First-principles data

crystal	space group	system	functional	remark	vacuum work function [eV]
(11-20)-oriented hexagonal MoRu surface	P-6m2	4.2 Å slab	r2SCAN	-	4.0
Fe3Sn	P63/mmc	(0001) surface, 8.5 Å film	r2SCAN	-	4.6
(001)-oriented monoclinic PdNi2 surface	C2/c	4.2 Å slab	PBEsol	-	5.2
AuAg	R-3m	(11-20) surface, 8.8 Å film	PW91	-	4.6
(101)-oriented tetragonal Zr2Fe surface	I4/mcm	8.3 Å slab	LDA	-	3.9
Mo3WSi8	Immm	(010) surface, 7.8 Å film	PBEsol	-	4.5
MoPI	P63mc	sheet, 4 layers	r2SCAN	doubtful	5.3
SnSTe	-	2D form	PBE	doubtful	5.5
ZnAl	R-3m	(11-20) surface, 4.3 Å film	PBE+D3	-	4.5
Ta2NbSi6	C222	(001) surface, 6.6 Å film	r2SCAN	-	4.2
(001)-oriented orthorhombic WPt surface	Pmma	15.0 Å slab	r2SCAN	-	5.2
(100)-oriented orthorhombic FeTeS surface	Pmn21	3.6 Å slab	AM05	doubtful	4.8